First-principles data

PBEsol on HSE06 geometries gives the vacancy–scandium complex (V<sub>Al</sub>–Sc<sub>Al</sub>) in AlN (charge 0, spin 3/2, about Cs symmetry, nucleus: Al with 4 N at 1.86 to 1.89 Å, 3.8 Å from the atom with the most spin, mean of 2 alike) (remark: the isotropic part lacks core polarization) a ²⁷Al isotropic hyperfine coupling constant of -6.70 MHz and a ²⁷Al anisotropic hyperfine constant b (A∥ = a + 2b) of 0.39 MHz.
r2SCAN on HSE06 geometries predicts that Y on Al's site next to Zr on Al's site in α-Al2O3 in R-3c (charge 0, spin 1/2, about C3 symmetry, nucleus: Al with 6 O at 1.84 to 2.01 Å, 3.52 Å from the atom with the most spin, mean of 3 alike) (remark: the isotropic part lacks core polarization) has a ²⁷Al isotropic hyperfine coupling constant of 3.31 MHz and a ²⁷Al anisotropic hyperfine constant b (A∥ = a + 2b) of 0.54 MHz.